Simulation summary

crystal  case  method  remark  interatomic distance between bonded C and H atoms [angstrom]  d_C-C [angstrom]  height h above the top non-H atom of the adsorbate-free slab [angstrom]
surface-fluorinated monoclinic HfO2(001) bearing 7.6 bridging fluorine atoms per square nanometer  C atom (bonded to 3 H and C; one of 2 alike) of intact adsorbed iPrOH, 0.95 nm⁻² coverage  r2SCAN+rVV10  one of several forms of this termination; the surface is metastable, as it has a lower form  1.09  1.51  2.8